When an O vacancy near the interface of orthorhombic HfO2(100) on amorphous Al2O3 (0.1 Å into the amorphous Al2O3 from interface 2, at a site bonded to 2 Al + 2 Hf) is calculated with HSE06 hybrid DFT (remark: one site in one model), the total spin magnetization in charge state +2 is 0.00 μ_B and the shortest distance between neighboring atoms across the vacancy, Al-Hf, charge state +2 is 3.15 Å.
When an O vacancy with added 2 H near the interface of amorphous Al2O3 on ZnO(11-20) (0.5 Å into the amorphous Al2O3 from interface 1) is calculated with HSE06 hybrid DFT (remark: one site in one model; the passivant doesn't stay bonded at the defect), the total spin magnetization in charge state +4 is 0.00 μ_B.
When interstitial H near the interface of amorphous Al2O3 on amorphous Si3N4 (0.5 Å into the amorphous Al2O3 from interface 2, bonded to 1 O at charge +1, bonded to 2 Al at charge -1) is calculated with HSE06 hybrid DFT (remark: one site in one model; the H stays a proton, with its electrons on the stack's own atoms), the total spin magnetization in charge state 0 is 1 μ_B, the H–N bond length, the shortest bond of the H atom, in charge state 0 is 1.017 Å, the net atomic charge on the H atom from IAO population analysis, charge state 0 is 0.32 e and the Hirshfeld spin on the main spin-bearing atom, Al, q = 0 is 0.35 μ_B.
We ran HSE06 hybrid DFT on oxygen-vacancy–fluorine complex near the amorphous HfO2/amorphous SiO2 interface (model no. 2) (0.3 Å into the a-HfO2 from interface 1) (remark: one site in one model) and found that its total spin magnetization in charge state +1 is 0.00 μ_B, its F–Si bond length, the shortest bond of the F atom, in charge state +1 is 1.638 Å and its net atomic charge on the F atom from IAO population analysis, charge state +1 is -0.51 e.
We ran HSE06 hybrid DFT on a Si vacancy with added 3 H near the interface of SiO2 on Si0.75Ge0.25(001) strained to Si (3.5 Å into the Si0.75Ge0.25 from interface 1) (remark: one site in one model) and found that its total spin magnetization in charge state -1 is 0.00 μ_B.
We ran HSE06 hybrid DFT on V_O near the SiO2/Si(001) interface, model 3 (layer: amorphous SiO2, distance from interface 1: 4.2 Å, bonded atoms: 2 Si) (remark: one site in one model) and found that its total spin magnetization in charge state +2 is 0.00 μ_B and its R_min(Si-Si) across the vacancy (charge +2) is 4.29 Å.
We ran HSE06 hybrid DFT on a silicon vacancy (V_Si) in the vicinity of the Si(001)-Si2N2O interface (Δz = 3.5 Å into Si from interface 1, site with coordination 4 (all Si)) (remark: one site in one model; a broken-symmetry spin state) and found that its total spin magnetization in charge state +2 is 0.00 μ_B, its R_min(Si-Si) across the vacancy (charge +2) is 4.30 Å and its Hirshfeld spin on the main spin-bearing atom, Si, q = +2 is -0.39 μ_B.
When nitrogen on the oxygen site with added hydrogen near the interface of a-SiO2 on a-InGaZnO4 (6.5 Å into the a-InGaZnO4 from interface 1) is calculated with HSE06 hybrid DFT (remark: one site in one model; the passivant doesn't stay bonded at the defect), the total spin magnetization in charge state +2 is 0.00 μ_B.
We ran HSE06 hybrid DFT on a complex of hydrogen with silicon-site nitrogen close to where Si3N4 meets (001)-oriented Si (at a depth of 9.0 Å in the Si from interface 2) (remark: one site in one model) and found that its total spin magnetization in charge state +1 is 1 μ_B and its Hirshfeld spin on the main spin-bearing atom, Si, q = +1 is 0.44 μ_B.
When an N dangling bond (backed by two Si) with added F near the interface of Si3N4 on the polar faces of GaN (2.7 Å into the amorphous Si3N4 from interface 1, the Ga face, (0001), of GaN against Si3N4) is calculated with HSE06 hybrid DFT (remark: one site in one model; the passivant doesn't stay bonded at the defect; the defect moves or rebonds away from this site), the total spin magnetization in charge state -1 is 1 μ_B, the F–Ga bond length, the shortest bond of the F atom, in charge state -1 is 1.789 Å, the net atomic charge on the F atom from IAO population analysis, charge state -1 is -0.55 e and the Hirshfeld spin on the main spin-bearing atom, N, q = -1 is 0.68 μ_B.
When Ga-vacancy defect near the interface of a pseudomorphically strained Al0.25Ga0.75N epilayer on GaN(0001) (d = 3.5 Å into Al0.25Ga0.75N from interface 2, (000-1) N-face of GaN abutting Al0.25Ga0.75N, NN: 4 N) is calculated with HSE06 hybrid DFT (remark: one site in one model; a broken-symmetry spin state), the total spin magnetization in charge state +1 is 0.00 μ_B, the R_min(N-N) across the vacancy (charge +1) is 3.58 Å and the Hirshfeld spin on the main spin-bearing atom, N, q = +1 is -0.75 μ_B.
We ran HSE06 hybrid DFT on Si on C's site near the interface of nitrided SiO2 on the polar faces of 4H-SiC (3.8 Å into the 4H-SiC from interface 1, the Si face, (0001), of 4H-SiC against nitrided SiO2, at a site bonded to 4 Si) (remark: one site in one model) and found that its total spin magnetization in charge state +2 is 0.00 μ_B, its shortest bond length of the Si atom, to Si, charge state +2 is 2.188 Å and its net atomic charge on the Si atom from IAO population analysis, charge state +2 is 0.00 e.